compound; space group; method; remark; current spin polarization along the optimal direction [%]; largest altermagnetic band splitting [eV]; average AM spin splitting [eV]
CCoTh; No. 131; r2SCAN; not an altermagnet; 0.00; 0.00; 0.000